{"formula": "cyclo[C(O)CCHCH2CHCCH2CH2] adsorbed on Pt(111)", "xc": "RPBE//rev-vdW-DF2", "remark": "the same calculation in rev-vdW-DF2 missed its lab check", "formation energy (against H2O(g), CH4(g) and H2(g)) [eV]": 11.06}
{"formula": "Zn2SnO4", "sg": "P4122", "case": "Be on Zn's site, on the 4a site with 6 O neighbours at a mean 2.13 Å", "xc": "hybrid DFT (HSE06)", "lowest stable charge [e]": 0.00}
{"formula": "amorphous In-Ga-Zn-O (In:Ga:Zn = 5:1:3)", "case": "O atom (bonded to 1 In, 1 Ga and 2 Zn; 2.51 Å from the defect) at an O vacancy holding one H (charge -1; as H on metal; the missing O was bonded to 1 In, 1 Ga and 1 Zn; nearest metals Zn at 1.5 Å, In at 2.1 Å, Ga at 2.5 Å, Zn at 3.3 Å and Zn at 3.4 Å)", "xc": "DFT (r2SCAN)", "remark": "such values missed their lab check; a learned potential made the glass; it may ionize in a larger cell; metals trap two of the electrons, and in HSE06 such forms are almost never as stable as charge +1; the sign means little, as η is near 1", "quadrupole coupling C_Q of ¹⁷O [MHz]": 1.59, "field-gradient asymmetry η": 0.94}
{"formula": "amorphous Al2O3 between TaN(001) electrodes with 4.8 more O per nm²", "case": "interstitial F (2.0 Å into the amorphous Al2O3 from the electrode's outer plane; nearest its centre are F at 0.0 Å, Al at 1.7 Å and Ta at 2.2 Å) in a stack", "xc": "PBEsol on r2SCAN geometries", "remark": "atoms' shifts narrowly missed their lab check; one small model of the interface; the stack has a lower, rebuilt form", "initial-state Al 2p binding-energy shift caused by the defect (one atom 1.7 Å from the defect's centre) [eV]": 0.24, "initial-state Ta 4f binding-energy shift caused by the defect (one atom 2.2 Å from the defect's centre) [eV]": 0.27, "initial-state O 1s binding-energy shift caused by the defect (one atom 2.4 Å from the defect's centre) [eV]": 0.20, "initial-state O 1s binding-energy shift caused by the defect (one atom 2.5 Å from the defect's centre) [eV]": -0.18, "initial-state N 1s binding-energy shift caused by the defect (one atom 2.6 Å from the defect's centre) [eV]": -0.09, "initial-state O 1s binding-energy shift caused by the defect (one atom 2.6 Å from the defect's centre) [eV]": 0.22}
{"formula": "α-cristobalite SiO2(101) with 4.9 single silanols per nm²", "case": "reaction O-AlMe2* + Me2NNH2 → O-AlMe(NHNMe2)* + CH4 (co-reactant's ligand exchange; following O-H* + AlMe3 → O-AlMe2* + CH4; the grafted Al is bonded to one O and one OH of the surface), 1.63 nm² cell", "xc": "r2SCAN+rVV10", "remark": "not checked against measurements; includes a rearrangement of the surface", "adsorption energy before reaction (negative if bound) [eV]": -1.20}
{"formula": "amorphous In-Ga-Zn-O (In:Ga:Zn = 2:1:2)", "case": "Zn atom (neighbours O at 2.03, 2.03 and 2.05 Å; H at 1.54 Å; nearest metal Zn at 2.67 Å; 1.54 Å from the defect) at an O vacancy with one H 2.2 Å away (charge -1; as H on metal; the missing O was bonded to 1 In and 3 Zn; the metals nearest to the vacant site are Zn at 1.5 Å, In at 1.9 Å, Zn at 2.4 Å, Zn at 2.5 Å and Zn at 3.7 Å)", "xc": "DFT (r2SCAN)", "remark": "not checked against measurements; a learned potential made the glass; metals trap two of the electrons, and in HSE06 such forms are almost never as stable as charge +1; without the cell's charged background, about 0.2 eV higher per unit of positive charge; with the core hole its sign may differ", "initial-state Zn 1s binding-energy shift (relative to its element's mean in the defect-free film) [eV]": 0.61, "initial-state Zn 1s binding-energy shift (relative to the same atom without the defect) [eV]": 0.09}
{"formula": "HfZrO4", "sg": "Pc", "case": "interstitial N, net spin 1 μB at charge +4 and 0 μB at charge +3, in a metastable form at charge +3", "xc": "HISS", "remark": "one charge is never the lowest (negative U); an unsure charge correction; the host also self-traps holes; such values missed their lab check", "vertical photoionization energy (hole release from charge +4) [eV]": 3.22}
{"formula": "interstitial oxygen close to the interface of m-HfO2(001) with amorphous SiO2", "case": "5.2 Å into the amorphous SiO2 from interface 2, bonded to 1 O + 2 Si at charge +1, bonded to 2 Si at charge -2", "xc": "TASK", "remark": "one site in one model; the defect moves or rebonds away from this site; not converged with the cell's size; the same calculation in HSE06 missed its lab check", "effective correlation energy U (charge -1) [eV]": -0.37}